## Mg3Pd4As (space group R-3m)
DFT-r2SCAN results
spectral width of the indefinite-permittivity range: 0.00 eV
average interband dielectric loss factor ε″ over the 800–2500 nm band: 36

## Pd2InSi (space group No. 59)
DFT-r2SCAN results
spectral width of the indefinite-permittivity range: 0.00 eV
average interband dielectric loss factor ε″ over the 800–2500 nm band: 29

## Sc2Mg3Ag2 (space group No. 12)
DFT-r2SCAN results
spectral width of the indefinite-permittivity range: 0.00 eV
average interband dielectric loss factor ε″ over the 800–2500 nm band: 34

## Pd5InBi (space group No. 123)
DFT-r2SCAN results
spectral width of the indefinite-permittivity range: 0.00 eV
average interband dielectric loss factor ε″ over the 800–2500 nm band: 54

## Ca2Pd4SnGe3 (space group No. 115)
DFT-r2SCAN results
spectral width of the indefinite-permittivity range: 0.00 eV
average interband dielectric loss factor ε″ over the 800–2500 nm band: 40

## La5YMg2 (space group No. 139)
DFT-r2SCAN results
spectral width of the indefinite-permittivity range: 0.00 eV
average interband dielectric loss factor ε″ over the 800–2500 nm band: 47

## Zr5Ag (space group No. 123)
DFT-r2SCAN results
spectral width of the indefinite-permittivity range: 0.00 eV
average interband dielectric loss factor ε″ over the 800–2500 nm band: 48

## SrAu2InAl (space group I-4m2)
DFT-r2SCAN results
spectral width of the indefinite-permittivity range: 0.00 eV
average interband dielectric loss factor ε″ over the 800–2500 nm band: 23

## Y6NiS5 (space group No. 12)
DFT-r2SCAN results
spectral width of the indefinite-permittivity range: 0.00 eV
average interband dielectric loss factor ε″ over the 800–2500 nm band: 27

## CaSc2AlO (space group No. 123)
DFT-r2SCAN results
spectral width of the indefinite-permittivity range: 0.00 eV
average interband dielectric loss factor ε″ over the 800–2500 nm band: 12

## LaY2Sc2 (space group No. 127)
DFT-r2SCAN results
spectral width of the indefinite-permittivity range: 0.00 eV
average interband dielectric loss factor ε″ over the 800–2500 nm band: 33

## LiPdGa (space group No. 164)
DFT-r2SCAN results
spectral width of the indefinite-permittivity range: 0.00 eV
average interband dielectric loss factor ε″ over the 800–2500 nm band: 16